{"compound": "amorphous InGaZnO4 generated with a cooling rate of 270 K/ps", "system": "O atom (neighbours Ga at 1.85 Å (which has 4 O), In at 2.11 Å (5 O), In at 2.13 Å (5 O); 2.42 Å from the defect) at an O vacancy (charge +2; the missing O was bonded to 1 In, 1 Ga and 2 Zn; nearest metals Ga at 2.2 Å, In at 2.4 Å, Zn at 2.7 Å, Zn at 2.9 Å and Ga at 3.3 Å)", "method": "r2SCAN", "remark": "such values missed their lab check; a learned potential made the glass", "¹⁷O quadrupole coupling C_Q (eQV_zz/h) [MHz]": 6.55, "asymmetry ηQ of the quadrupole coupling tensor": 0.37}